LDA gives Ca2Al2S2Se3 (space group P-3m1) a V/N of 23.7 Å³/atom.

r²SCAN predicts that europium dicarbide (space group I4/mmm) (under biaxial strain of +2% in the (001) plane) has a largest local magnetic moment (spin contribution) of 6.658 Bohr magnetons, an energy relative to the unstrained structure of 5.656 meV per atom and a direction-averaged in-plane stress σip (positive for tension) of 2.598 GPa.

r²SCAN gives Cs2Ag2Cd2Te3Se (space group C2) an average of the 8 shortest interatomic distances from the Ag site of 3.054 Å.

PET-OMAD-S (machine-learned potential) predicts that lanthanum yttrium iron silicide (La2YFe3Si6) (space group C2/m) (+2.25% shear, axes [100] and [010]) (remark: without LO-TO splitting) has a highest Γ-point phonon frequency of 397 cm^-1.